First-principles data

amorphous zinc hafnium tin oxide (Hf/(Zn+Hf+Sn) = 0.15, Sn/(Zn+Hf+Sn) = 0.11) / r2SCAN+rVV10 (remark: a learned potential made the glass) / vibrational specific heat (harmonic, T = 100 K): 0.192 J/g·K / vibrational specific heat (harmonic, T = 150 K): 0.274 J/g·K / vibrational specific heat (harmonic, T = 200 K): 0.336 J/g·K / vibrational specific heat (harmonic, T = 250 K): 0.381 J/g·K / vibrational specific heat (harmonic, T = 300 K): 0.413 J/g·K / vibrational specific heat (harmonic, T = 400 K): 0.453 J/g·K
amorphous hafnium aluminum oxide (Al/(Hf+Al) = 0.25) / r2SCAN+rVV10 (remark: a learned potential made the glass) / vibrational specific heat (harmonic, T = 500 K): 0.370 J/g·K / vibrational specific heat (harmonic, T = 600 K): 0.384 J/g·K
amorphous tantalum silicon oxide (Si/(Ta+Si) = 0.27) / r2SCAN+rVV10 (remark: a learned potential made the glass) / vibrational specific heat (harmonic, T = 100 K): 0.141 J/g·K / vibrational specific heat (harmonic, T = 150 K): 0.207 J/g·K / vibrational specific heat (harmonic, T = 200 K): 0.258 J/g·K / vibrational specific heat (harmonic, T = 250 K): 0.299 J/g·K / vibrational specific heat (harmonic, T = 300 K): 0.330 J/g·K / vibrational specific heat (harmonic, T = 400 K): 0.375 J/g·K
amorphous Ge-Se-Sb-Si (31 at.% Se, 18 at.% Sb and 15 at.% Si, balance Ge) / r2SCAN+rVV10 (remark: a learned potential made the glass) / vibrational specific heat (harmonic, T = 500 K): 0.316 J/g·K / vibrational specific heat (harmonic, T = 600 K): 0.318 J/g·K
amorphous Si0.409C0.591:H (12 at.% H, ρ = 2.365 g/cm³) / r2SCAN+rVV10 (remark: a learned potential made the glass) / vibrational specific heat (harmonic, T = 500 K): 1.12 J/g·K / vibrational specific heat (harmonic, T = 600 K): 1.20 J/g·K
amorphous Zn57In29Ga14 oxide / r2SCAN+rVV10 (remark: a learned potential made the glass) / vibrational specific heat (harmonic, T = 500 K): 0.505 J/g·K / vibrational specific heat (harmonic, T = 600 K): 0.519 J/g·K
amorphous zinc gallium oxide (Zn0.8Ga0.2O1.1) / r2SCAN+rVV10 (remark: a learned potential made the glass) / vibrational specific heat (harmonic, T = 100 K): 0.236 J/g·K / vibrational specific heat (harmonic, T = 150 K): 0.332 J/g·K / vibrational specific heat (harmonic, T = 200 K): 0.404 J/g·K / vibrational specific heat (harmonic, T = 250 K): 0.457 J/g·K / vibrational specific heat (harmonic, T = 300 K): 0.495 J/g·K / vibrational specific heat (harmonic, T = 400 K): 0.542 J/g·K
amorphous Ge8Se50Te42 / r2SCAN+rVV10 (remark: a learned potential made the glass) / vibrational specific heat (harmonic, T = 100 K): 0.195 J/g·K / vibrational specific heat (harmonic, T = 150 K): 0.221 J/g·K / vibrational specific heat (harmonic, T = 200 K): 0.233 J/g·K / vibrational specific heat (harmonic, T = 250 K): 0.240 J/g·K / vibrational specific heat (harmonic, T = 300 K): 0.243 J/g·K / vibrational specific heat (harmonic, T = 400 K): 0.247 J/g·K
amorphous Se-Ge-As-In (9 at.% Ge, 5 at.% As and 5 at.% In, balance Se) / r2SCAN+rVV10 (remark: a learned potential made the glass) / vibrational specific heat (harmonic, T = 100 K): 0.222 J/g·K / vibrational specific heat (harmonic, T = 150 K): 0.261 J/g·K / vibrational specific heat (harmonic, T = 200 K): 0.280 J/g·K / vibrational specific heat (harmonic, T = 250 K): 0.291 J/g·K / vibrational specific heat (harmonic, T = 300 K): 0.297 J/g·K / vibrational specific heat (harmonic, T = 400 K): 0.303 J/g·K
amorphous Nb53Ba27Si20 oxide / r2SCAN+rVV10 (remark: a learned potential made the glass) / vibrational specific heat (harmonic, T = 100 K): 0.205 J/g·K / vibrational specific heat (harmonic, T = 150 K): 0.290 J/g·K / vibrational specific heat (harmonic, T = 200 K): 0.354 J/g·K / vibrational specific heat (harmonic, T = 250 K): 0.404 J/g·K / vibrational specific heat (harmonic, T = 300 K): 0.442 J/g·K / vibrational specific heat (harmonic, T = 400 K): 0.494 J/g·K
amorphous B54Al28Mg13Si5 oxynitride with 25% N / r2SCAN+rVV10 (remark: a learned potential made the glass) / vibrational specific heat (harmonic, T = 100 K): 0.268 J/g·K / vibrational specific heat (harmonic, T = 150 K): 0.442 J/g·K / vibrational specific heat (harmonic, T = 200 K): 0.597 J/g·K / vibrational specific heat (harmonic, T = 250 K): 0.730 J/g·K / vibrational specific heat (harmonic, T = 300 K): 0.843 J/g·K / vibrational specific heat (harmonic, T = 400 K): 1.02 J/g·K
amorphous Si84B16 oxynitride with 83% N / r2SCAN+rVV10 (remark: a learned potential made the glass) / vibrational specific heat (harmonic, T = 500 K): 0.990 J/g·K / vibrational specific heat (harmonic, T = 600 K): 1.07 J/g·K
amorphous SiBON (23.9 at.% Si, 15.3 at.% B, 41.4 at.% O and 19.5 at.% N) / r2SCAN+rVV10 (remark: a learned potential made the glass) / vibrational specific heat (harmonic, T = 100 K): 0.243 J/g·K / vibrational specific heat (harmonic, T = 150 K): 0.398 J/g·K / vibrational specific heat (harmonic, T = 200 K): 0.537 J/g·K / vibrational specific heat (harmonic, T = 250 K): 0.659 J/g·K / vibrational specific heat (harmonic, T = 300 K): 0.765 J/g·K / vibrational specific heat (harmonic, T = 400 K): 0.931 J/g·K
amorphous indium gallium magnesium zinc oxide (Ga/(In+Ga+Mg+Zn) = 0.32, Mg/(In+Ga+Mg+Zn) = 0.12, Zn/(In+Ga+Mg+Zn) = 0.07) / r2SCAN+rVV10 (remark: a learned potential made the glass) / vibrational specific heat (harmonic, T = 500 K): 0.499 J/g·K / vibrational specific heat (harmonic, T = 600 K): 0.514 J/g·K
amorphous hafnium zirconium lanthanum aluminum oxide (Zr/(Hf+Zr+La+Al) = 0.29, La/(Hf+Zr+La+Al) = 0.21, Al/(Hf+Zr+La+Al) = 0.12) / r2SCAN+rVV10 (remark: a learned potential made the glass) / vibrational specific heat (harmonic, T = 500 K): 0.406 J/g·K / vibrational specific heat (harmonic, T = 600 K): 0.419 J/g·K
amorphous lanthanum aluminum titanium oxide (Al/(La+Al+Ti) = 0.31, Ti/(La+Al+Ti) = 0.16) / r2SCAN+rVV10 (remark: a learned potential made the glass) / vibrational specific heat (harmonic, T = 100 K): 0.191 J/g·K / vibrational specific heat (harmonic, T = 150 K): 0.277 J/g·K / vibrational specific heat (harmonic, T = 200 K): 0.343 J/g·K / vibrational specific heat (harmonic, T = 250 K): 0.391 J/g·K / vibrational specific heat (harmonic, T = 300 K): 0.427 J/g·K / vibrational specific heat (harmonic, T = 400 K): 0.473 J/g·K
amorphous Ti-W-Co-Mo (18 at.% W, 15 at.% Co and 6 at.% Mo, balance Ti) / r²SCAN (remark: a learned potential made the glass; some cells are partly ordered) / vibrational specific heat (harmonic, T = 500 K): 0.315 J/g·K / vibrational specific heat (harmonic, T = 600 K): 0.317 J/g·K
amorphous Ta59Al41 oxide / r2SCAN+rVV10 (remark: a learned potential made the glass) / vibrational specific heat (harmonic, T = 100 K): 0.140 J/g·K / vibrational specific heat (harmonic, T = 150 K): 0.214 J/g·K / vibrational specific heat (harmonic, T = 200 K): 0.274 J/g·K / vibrational specific heat (harmonic, T = 250 K): 0.321 J/g·K / vibrational specific heat (harmonic, T = 300 K): 0.358 J/g·K / vibrational specific heat (harmonic, T = 400 K): 0.408 J/g·K
amorphous Zr-N-Pd (34 at.% N and 8 at.% Pd, balance Zr) / r²SCAN (remark: a learned potential made the glass; some cells are partly ordered) / vibrational specific heat (harmonic, T = 100 K): 0.174 J/g·K / vibrational specific heat (harmonic, T = 150 K): 0.237 J/g·K / vibrational specific heat (harmonic, T = 200 K): 0.278 J/g·K / vibrational specific heat (harmonic, T = 250 K): 0.305 J/g·K / vibrational specific heat (harmonic, T = 300 K): 0.323 J/g·K / vibrational specific heat (harmonic, T = 400 K): 0.344 J/g·K
amorphous tantalum titanium barium oxide (Ti/(Ta+Ti+Ba) = 0.15, Ba/(Ta+Ti+Ba) = 0.1) / r2SCAN+rVV10 (remark: a learned potential made the glass) / vibrational specific heat (harmonic, T = 100 K): 0.139 J/g·K / vibrational specific heat (harmonic, T = 150 K): 0.202 J/g·K / vibrational specific heat (harmonic, T = 200 K): 0.250 J/g·K / vibrational specific heat (harmonic, T = 250 K): 0.287 J/g·K / vibrational specific heat (harmonic, T = 300 K): 0.315 J/g·K / vibrational specific heat (harmonic, T = 400 K): 0.352 J/g·K
amorphous SiMgON (38.6 at.% Si, 3.8 at.% Mg, 10.4 at.% O and 47.2 at.% N) / r2SCAN+rVV10 (remark: a learned potential made the glass) / vibrational specific heat (harmonic, T = 100 K): 0.179 J/g·K / vibrational specific heat (harmonic, T = 150 K): 0.333 J/g·K / vibrational specific heat (harmonic, T = 200 K): 0.476 J/g·K / vibrational specific heat (harmonic, T = 250 K): 0.600 J/g·K / vibrational specific heat (harmonic, T = 300 K): 0.705 J/g·K / vibrational specific heat (harmonic, T = 400 K): 0.862 J/g·K
amorphous Se-S-Ge (32 at.% S and 19 at.% Ge, balance Se) / r2SCAN+rVV10 (remark: a learned potential made the glass) / vibrational specific heat (harmonic, T = 500 K): 0.385 J/g·K / vibrational specific heat (harmonic, T = 600 K): 0.389 J/g·K
amorphous zirconium titanium oxide (Zr0.62Ti0.38O2) / r2SCAN+rVV10 (remark: a learned potential made the glass) / vibrational specific heat (harmonic, T = 100 K): 0.191 J/g·K / vibrational specific heat (harmonic, T = 150 K): 0.309 J/g·K / vibrational specific heat (harmonic, T = 200 K): 0.402 J/g·K / vibrational specific heat (harmonic, T = 250 K): 0.472 J/g·K / vibrational specific heat (harmonic, T = 300 K): 0.522 J/g·K / vibrational specific heat (harmonic, T = 400 K): 0.586 J/g·K
amorphous Ni-W (43 at.% W, balance Ni) / r²SCAN (remark: a learned potential made the glass; some cells are partly ordered) / vibrational specific heat (harmonic, T = 500 K): 0.216 J/g·K / vibrational specific heat (harmonic, T = 600 K): 0.218 J/g·K
amorphous B:H (30 at.% H, ρ = 2.133 g/cm³) / r2SCAN+rVV10 (remark: a learned potential made the glass; the glass is under strong stress; the alloy has partly unmixed) / vibrational specific heat (harmonic, T = 100 K): 0.156 J/g·K / vibrational specific heat (harmonic, T = 150 K): 0.371 J/g·K / vibrational specific heat (harmonic, T = 200 K): 0.641 J/g·K / vibrational specific heat (harmonic, T = 250 K): 0.927 J/g·K / vibrational specific heat (harmonic, T = 300 K): 1.20 J/g·K / vibrational specific heat (harmonic, T = 400 K): 1.64 J/g·K
amorphous Si55Al45 oxynitride with 38% N / r2SCAN+rVV10 (remark: a learned potential made the glass) / vibrational specific heat (harmonic, T = 500 K): 0.984 J/g·K / vibrational specific heat (harmonic, T = 600 K): 1.05 J/g·K
amorphous Ge-Te-Se-Si (29 at.% Te, 14 at.% Se and 8 at.% Si, balance Ge) / r2SCAN+rVV10 (remark: a learned potential made the glass) / vibrational specific heat (harmonic, T = 500 K): 0.284 J/g·K / vibrational specific heat (harmonic, T = 600 K): 0.286 J/g·K
amorphous W40Pb36Te24 oxide / r2SCAN+rVV10 (remark: a learned potential made the glass) / vibrational specific heat (harmonic, T = 500 K): 0.320 J/g·K / vibrational specific heat (harmonic, T = 600 K): 0.330 J/g·K
amorphous bismuth aluminum tantalum oxide (Al/(Bi+Al+Ta) = 0.32, Ta/(Bi+Al+Ta) = 0.07) / r2SCAN+rVV10 (remark: a learned potential made the glass) / vibrational specific heat (harmonic, T = 100 K): 0.140 J/g·K / vibrational specific heat (harmonic, T = 150 K): 0.192 J/g·K / vibrational specific heat (harmonic, T = 200 K): 0.233 J/g·K / vibrational specific heat (harmonic, T = 250 K): 0.263 J/g·K / vibrational specific heat (harmonic, T = 300 K): 0.285 J/g·K / vibrational specific heat (harmonic, T = 400 K): 0.314 J/g·K
amorphous hafnium lutetium zirconium oxide (Lu/(Hf+Lu+Zr) = 0.24, Zr/(Hf+Lu+Zr) = 0.07) / r2SCAN+rVV10 (remark: a learned potential made the glass) / vibrational specific heat (harmonic, T = 100 K): 0.120 J/g·K / vibrational specific heat (harmonic, T = 150 K): 0.175 J/g·K / vibrational specific heat (harmonic, T = 200 K): 0.218 J/g·K / vibrational specific heat (harmonic, T = 250 K): 0.251 J/g·K / vibrational specific heat (harmonic, T = 300 K): 0.274 J/g·K / vibrational specific heat (harmonic, T = 400 K): 0.304 J/g·K
amorphous indium zinc silicon oxide (Zn/(In+Zn+Si) = 0.25, Si/(In+Zn+Si) = 0.13) / r2SCAN+rVV10 (remark: a learned potential made the glass) / vibrational specific heat (harmonic, T = 500 K): 0.476 J/g·K / vibrational specific heat (harmonic, T = 600 K): 0.492 J/g·K
amorphous Se-Te-Ge (37 at.% Te and 6 at.% Ge, balance Se) / r2SCAN+rVV10 (remark: a learned potential made the glass) / vibrational specific heat (harmonic, T = 100 K): 0.199 J/g·K / vibrational specific heat (harmonic, T = 150 K): 0.226 J/g·K / vibrational specific heat (harmonic, T = 200 K): 0.239 J/g·K / vibrational specific heat (harmonic, T = 250 K): 0.245 J/g·K / vibrational specific heat (harmonic, T = 300 K): 0.249 J/g·K / vibrational specific heat (harmonic, T = 400 K): 0.253 J/g·K